{"compound": "LaAgIn5", "space_group": "P4/mmm, #123", "system": "-1.5% equibiaxial strain in (001)", "method": "r2SCAN meta-GGA", "a-axis length [Å]": 4.801, "lattice constant c [Å]": 7.743, "calculated density [g/cm3]": 7.638, "avg. NN distance rNN [Å]": 2.998, "minimum first-shell distance around Ag [Å]": 2.865, "longest Ag bond length in the first coordination shell [Å]": 2.865}
{"compound": "sodium hydrogen selenide", "space_group": "P4/nmm, #129", "method": "rev-vdW-DF2", "a-axis length [Å]": 5.575, "lattice constant c [Å]": 4.150, "calculated density [g/cm3]": 2.651, "avg. NN distance rNN [Å]": 1.975, "shortest distance between sodium and a neighbouring atom [Å]": 2.955}
{"compound": "KNaPuCl6", "space_group": "Cm, #8", "method": "DFT (PBEsol)", "a-axis length [Å]": 12.27, "unit cell dimension b [Å]": 7.228, "lattice constant c [Å]": 7.063, "calculated density [g/cm3]": 3.312, "avg. NN distance rNN [Å]": 2.647, "conventional-cell β [°]": 123.9}
{"compound": "CdBiAsO5", "space_group": "P-1", "system": "+3% biaxial strain in the (001) plane", "method": "r2SCAN meta-GGA", "a-axis length [Å]": 5.658, "unit cell dimension b [Å]": 7.201, "lattice constant c [Å]": 7.000, "calculated density [g/cm3]": 6.504, "avg. NN distance rNN [Å]": 1.872, "minimum first-shell distance around O [Å]": 1.690}
{"compound": "ordered SnS1.2Te0.8", "space_group": "P3m1, #156", "system": "-1.6% equibiaxial strain in (0001)", "method": "r2SCAN+D3(BJ)", "a-axis length [Å]": 3.769, "lattice constant c [Å]": 31.84, "calculated density [g/cm3]": 5.496, "avg. NN distance rNN [Å]": 2.681, "minimum first-shell distance around Te [Å]": 2.881, "longest Te bond length in the first coordination shell [Å]": 2.891}
{"compound": "Ga3N2As", "space_group": "R3, #146", "system": "1.5 GPa", "method": "r2SCAN meta-GGA", "a-axis length [Å]": 5.976, "lattice constant c [Å]": 16.96, "calculated density [g/cm3]": 5.926, "avg. NN distance rNN [Å]": 2.042, "minimum first-shell distance around Ga [Å]": 1.932, "longest Ga bond length in the first coordination shell [Å]": 2.355}
{"compound": "PbCdF4", "space_group": "P4/mmm, #123", "system": "5 GPa", "method": "HSE06 hybrid DFT", "a-axis length [Å]": 3.913, "lattice constant c [Å]": 5.694, "calculated density [g/cm3]": 7.537, "avg. NN distance rNN [Å]": 2.376, "minimum first-shell distance around F [Å]": 2.354, "longest F bond length in the first coordination shell [Å]": 2.767}
{"compound": "In4GaB2P7", "space_group": "Imm2, #44", "system": "+2% equibiaxial strain in (010)", "method": "r2SCAN meta-GGA", "a-axis length [Å]": 3.890, "unit cell dimension b [Å]": 26.98, "lattice constant c [Å]": 5.564, "calculated density [g/cm3]": 4.365, "avg. NN distance rNN [Å]": 2.275, "minimum first-shell distance around B [Å]": 1.977}
{"compound": "SrVF6", "space_group": "R-3m, #166", "system": "spin-restricted", "method": "DFT (PBEsol)", "a-axis length [Å]": 7.132, "lattice constant c [Å]": 6.872, "calculated density [g/cm3]": 4.156, "avg. NN distance rNN [Å]": 1.946}
{"compound": "Tl2MgCl2I2", "space_group": "I4/mmm", "system": "at 1.5 GPa", "method": "HSE06 hybrid DFT", "a-axis length [Å]": 4.932, "lattice constant c [Å]": 17.61, "calculated density [g/cm3]": 5.877, "avg. NN distance rNN [Å]": 2.880, "Tl-site bond length averaged over the 9 nearest neighbours [Å]": 3.483}
{"compound": "In5Ga3Se7S", "space_group": "P3m1, #156", "system": "2 GPa", "method": "HSE06+D3", "a-axis length [Å]": 3.846, "lattice constant c [Å]": 32.30, "calculated density [g/cm3]": 5.490, "avg. NN distance rNN [Å]": 2.537, "minimum first-shell distance around In [Å]": 2.590, "longest In bond length in the first coordination shell [Å]": 2.754}
{"compound": "CaOF", "space_group": "C2/m, #12", "method": "HSE06 hybrid DFT", "a-axis length [Å]": 6.430, "unit cell dimension b [Å]": 3.926, "lattice constant c [Å]": 6.331, "calculated density [g/cm3]": 3.150, "avg. NN distance rNN [Å]": 2.051, "conventional-cell β [°]": 97.94}